Computed values

We ran HSE06 hybrid DFT on CrInCs₂I₃Cl₃ (Fmm2) (remark: doubtful: the cell and its end members may not have kept one structure) and found that its energy of mixing from Cs2InCrCl6 and Cs2InCrI6 in the Fm-3m structure is 17.20 meV/atom. We ran DFT-LDA on CrInCs₂I₂Cl₄ (I4/mmm) (remark: doubtful: it includes the strain energy of another functional's geometry) and found that its energy of mixing from Cs2InCrCl6 and Cs2InCrI6 in the Fm-3m structure is 31.43 meV/atom.